- TaRu2Fe in Fm-3m, no. 225: WC density of states N(E) averaged over approximately E_F ± 0.4 eV 0.764 states/eV per atom, spin polarization around the Fermi energy -24.43 %, maximum atom-resolved spin moment 3.200 μ_B
- Y4Ir7Ge6 in Im-3m, no. 229, Sn_Ge center, 8.33% Sn-doped: DFT (PBEsol) density of states N(E) averaged over approximately E_F ± 0.4 eV 0.380 states/eV per atom
- HfZrTaSi6 in P2, neutral Hf-on-Ta antisite, 36-atom cell: r2SCAN+SOC density of states N(E) averaged over approximately E_F ± 0.4 eV 0.284 states/eV per atom
- Ru2RhCoAl4 in R3m: DFT (PBEsol) density of states N(E) averaged over approximately E_F ± 0.4 eV 0.576 states/eV per atom
- Pt5Au4 in I4/mmm, no. 139: r2SCAN+rVV10 density of states N(E) averaged over approximately E_F ± 0.4 eV 0.907 states/eV per atom
- ScZrIrAg in F-43m: HSEsol density of states N(E) averaged over approximately E_F ± 0.4 eV 0.573 states/eV per atom
- L12-ordered CoPt3, Cr_Co center, 1 out of 8: HSE12 density of states N(E) averaged over approximately E_F ± 0.4 eV 0.492 states/eV per atom, spin polarization around the Fermi energy 1.83 %, maximum atom-resolved spin moment 3.541 μ_B
- Ba5Sn2Bi in I4/mcm, neutral Sn vacancy, 32-atom cell: HSEsol density of states N(E) averaged over approximately E_F ± 0.4 eV 0.490 states/eV per atom
- TaNbCu3Al3 in P4mm, no. 99, Li_Cu center (next to 2 Al, 6 Cu, 2 Nb and 2 Ta), 1 out of 12: DFT-LDA density of states N(E) averaged over approximately E_F ± 0.4 eV 0.574 states/eV per atom
- ordered NbAs0.375P0.625 in Pmm2, no. 25, Ta_Nb center (site 8 of 8), 12.5% Ta-doped: DFT (PBEsol) density of states N(E) averaged over approximately E_F ± 0.4 eV 0.264 states/eV per atom
- LaRu2Ga2 in I4/mmm, no. 139, Au_Ru center, 1 out of 10: HISS density of states N(E) averaged over approximately E_F ± 0.4 eV 0.291 states/eV per atom
- NbW3S6Se2 in P-6m2, no. 187, Se_S (q = 0) center (site 1 of 3), 36-atom supercell: r2SCAN+rVV10 density of states N(E) averaged over approximately E_F ± 0.4 eV 0.213 states/eV per atom
- Ni3In in P6_3/mmc, no. 194, Zr_In center, 1 out of 6: r2SCAN meta-GGA density of states N(E) averaged over approximately E_F ± 0.4 eV 0.846 states/eV per atom, spin polarization around the Fermi energy -34.10 %, maximum atom-resolved spin moment 0.257 μ_B
- LaRu2GeN in Cmcm: MS-B86bl density of states N(E) averaged over approximately E_F ± 0.4 eV 0.509 states/eV per atom
- delta′-NbN in P63/mmc: r2SCAN+D3(BJ) density of states N(E) averaged over approximately E_F ± 0.4 eV 0.191 states/eV per atom
- Pb4S7O in R3, no. 146: OFR2 density of states N(E) averaged over approximately E_F ± 0.4 eV 0.487 states/eV per atom